Computed values

a-InGaZnO4 model prepared by cooling at 3 K/ps, O atom (bonded to 1 In, 1 Ga and 2 Zn; 2.82 Å from the defect) (the lower in shift of 2 such) at an O vacancy with one H 3.7 Å away (charge -1; as H on metal; the missing O was bonded to 1 In, 1 Ga and 2 Zn; the metals nearest to the vacant site are Ga at 1.2 Å, Ga at 1.7 Å, Ga at 2.8 Å, Zn at 3.0 Å and In at 3.3 Å) | DFT-r2SCAN (remark: not checked against measurements; a learned potential made the glass; it may ionize in a larger cell; metals trap two of the electrons, and in HSE06 such forms are almost never as stable as charge +1; without the cell's charged background, about 0.2 eV higher per unit of positive charge; with the core hole its sign may differ) | initial-state O 1s binding energy relative to the average for oxygen in the defect-free film: -0.25 eV | initial-state chemical shift of the O 1s XPS binding energy from the same atom's defect-free value: -0.36 eV
amorphous In-Ga-Zn oxide (In:Ga:Zn = 3:2:1), O atom (bonded to 1 In and 2 Ga; 2.72 Å from the defect) at an O vacancy holding one H (charge -1; as H on metal; the missing O was bonded to 2 In and 1 Ga; nearest metals In at 1.9 Å, In at 2.1 Å, Ga at 2.4 Å, Ga at 3.3 Å and Ga at 3.4 Å) | DFT-r2SCAN (remark: not checked against measurements; a learned potential made the glass; it may ionize in a larger cell; metals trap two of the electrons, and in HSE06 such forms are almost never as stable as charge +1; without the cell's charged background, about 0.2 eV higher per unit of positive charge; with the core hole its sign may differ) | initial-state O 1s binding energy relative to the average for oxygen in the defect-free film: 0.24 eV | initial-state chemical shift of the O 1s XPS binding energy from the same atom's defect-free value: -0.29 eV
a-InZnO (In:Zn = 1:5), O atom (bonded to 4 Zn; 2.96 Å from the defect) at an O vacancy holding two H (charge 0; as two H on metals; the missing O was bonded to 2 In and 2 Zn; nearest metals Zn at 1.9 Å, In at 2.2 Å, In at 2.5 Å, Zn at 2.7 Å and Zn at 3.6 Å) | DFT-r2SCAN (remark: not checked against measurements; a learned potential made the glass; with the core hole its sign may differ) | initial-state O 1s binding energy relative to the average for oxygen in the defect-free film: 0.36 eV | initial-state chemical shift of the O 1s XPS binding energy from the same atom's defect-free value: 0.04 eV
a-InGaO (In:Ga = 2:1), O atom (bonded to 4 In; 3.34 Å from the defect) at an O vacancy (charge 0; the missing O was bonded to 4 In; nearest metals In at 1.8 Å, In at 2.1 Å, In at 2.3 Å, In at 2.7 Å and Ga at 3.7 Å) | DFT-r2SCAN (remark: not checked against measurements; a learned potential made the glass; with the core hole its sign may differ) | initial-state O 1s binding energy relative to the average for oxygen in the defect-free film: -0.23 eV | initial-state chemical shift of the O 1s XPS binding energy from the same atom's defect-free value: -0.21 eV
non-crystalline In–Ga–Zn oxide with [In]:[Ga]:[Zn] = 10:1:1, O atom (bonded to 4 In; 3.58 Å from the defect) at interstitial H (charge +1; as a hydroxyl; nearest metals In at 2.8 Å, In at 2.9 Å, In at 2.9 Å, In at 3.0 Å and In at 3.0 Å) | DFT-r2SCAN (remark: not checked against measurements; a learned potential made the glass; includes a lasting rearrangement of the glass; without the cell's charged background, about 0.2 eV higher per unit of positive charge; with the core hole its sign may differ) | initial-state O 1s binding energy relative to the average for oxygen in the defect-free film: 0.23 eV | initial-state chemical shift of the O 1s XPS binding energy from the same atom's defect-free value: 0.01 eV
a-GaZnO (Ga:Zn = 1:5), O atom (bonded to 2 Ga and 1 Zn; 2.77 Å from the defect) (the lower in shift of 2 such) at an O vacancy holding two H (charge 0; as two H on metals; the missing O was bonded to 1 Ga and 3 Zn; nearest metals Zn at 1.6 Å, Ga at 2.0 Å, Zn at 2.2 Å, Zn at 2.3 Å and Ga at 3.3 Å) | DFT-r2SCAN (remark: not checked against measurements; a learned potential made the glass; with the core hole its sign may differ) | initial-state O 1s binding energy relative to the average for oxygen in the defect-free film: -0.07 eV | initial-state chemical shift of the O 1s XPS binding energy from the same atom's defect-free value: -0.18 eV
a-InZnO (In:Zn = 1:2), O atom (bonded to 2 In and 2 Zn; 2.75 Å from the defect) at interstitial H (charge -1; as H on metal; nearest metals Zn at 1.6 Å, In at 1.8 Å, Zn at 2.3 Å, Zn at 3.3 Å and In at 3.4 Å) | DFT-r2SCAN (remark: not checked against measurements; a learned potential made the glass; usually not the lowest form at this charge; without the cell's charged background, about 0.2 eV higher per unit of positive charge; with the core hole its sign may differ) | initial-state O 1s binding energy relative to the average for oxygen in the defect-free film: -0.08 eV | initial-state chemical shift of the O 1s XPS binding energy from the same atom's defect-free value: -0.18 eV
a-InGaO (In:Ga = 1:2), O atom (bonded to 2 In and 2 Ga; 3.84 Å from the defect) at an O vacancy with one H 3.4 Å away (charge +1; as H on metal; the missing O was bonded to 1 In and 3 Ga; the metals nearest to the vacant site are Ga at 1.8 Å, Ga at 2.0 Å, Ga at 2.2 Å, In at 2.7 Å and Ga at 3.3 Å) | DFT-r2SCAN (remark: not checked against measurements; a learned potential made the glass; without the cell's charged background, about 0.2 eV higher per unit of positive charge; with the core hole its sign may differ) | initial-state O 1s binding energy relative to the average for oxygen in the defect-free film: -0.30 eV | initial-state chemical shift of the O 1s XPS binding energy from the same atom's defect-free value: 0.11 eV
a-GaZnO (Ga:Zn = 1:1), O atom (bonded to 3 Ga and 1 Zn; to 2 Ga and 1 Zn without the defect; 2.92 Å from the defect) at an O vacancy (charge +2; the missing O was bonded to 2 Ga and 1 Zn; nearest metals Zn at 2.0 Å, Ga at 2.2 Å, Ga at 2.9 Å, Zn at 3.3 Å and Ga at 3.5 Å) | DFT-r2SCAN (remark: not checked against measurements; a learned potential made the glass; without the cell's charged background, about 0.2 eV higher per unit of positive charge; with the core hole its sign may differ) | initial-state O 1s binding energy relative to the average for oxygen in the defect-free film: 0.67 eV | initial-state chemical shift of the O 1s XPS binding energy from the same atom's defect-free value: 0.15 eV
non-crystalline In–Ga–Zn oxide with [In]:[Ga]:[Zn] = 1:3:6, O atom (of a hydroxyl; neighbours Zn at 1.94 Å (which has 4 O), Zn at 1.99 Å (5 O), Zn at 2.07 Å (5 O); H at 0.991 Å; 0.99 Å from the defect) at interstitial H (charge +1; as a hydroxyl; nearest metals Zn at 2.3 Å, Zn at 2.4 Å, Zn at 2.5 Å, Ga at 2.8 Å and Zn at 2.8 Å) | DFT-r2SCAN (remark: not checked against measurements; a learned potential made the glass; without the cell's charged background, about 0.2 eV higher per unit of positive charge; with the core hole its sign may differ) | initial-state O 1s binding energy relative to the average for oxygen in the defect-free film: 0.97 eV | initial-state chemical shift of the O 1s XPS binding energy from the same atom's defect-free value: 1.81 eV
amorphous In2O3 (a-In2O3), O atom (bonded to 3 In; 3.88 Å from the defect) at an O vacancy holding two H (charge +2; as one H on metal and a hydroxyl; the missing O was bonded to 4 In; nearest metals In at 2.0 Å, In at 2.3 Å, In at 2.4 Å, In at 2.9 Å and In at 4.0 Å) | DFT-r2SCAN (remark: not checked against measurements; a learned potential made the glass; without the cell's charged background, about 0.2 eV higher per unit of positive charge; with the core hole its sign may differ) | initial-state O 1s binding energy relative to the average for oxygen in the defect-free film: 0.08 eV | initial-state chemical shift of the O 1s XPS binding energy from the same atom's defect-free value: 0.03 eV
non-crystalline In–Ga–Zn oxide with [In]:[Ga]:[Zn] = 1:4:1, O atom (bonded to 3 Ga; 3.06 Å from the defect) at an O vacancy holding one H (charge -1; as H on metal; the missing O was bonded to 3 Ga; nearest metals Ga at 1.7 Å, Ga at 1.7 Å, Ga at 1.7 Å, Ga at 3.5 Å and Ga at 3.7 Å) | DFT-r2SCAN (remark: not checked against measurements; a learned potential made the glass; metals trap two of the electrons, and in HSE06 such forms are almost never as stable as charge +1; without the cell's charged background, about 0.2 eV higher per unit of positive charge; with the core hole its sign may differ) | initial-state O 1s binding energy relative to the average for oxygen in the defect-free film: -0.02 eV | initial-state chemical shift of the O 1s XPS binding energy from the same atom's defect-free value: -0.11 eV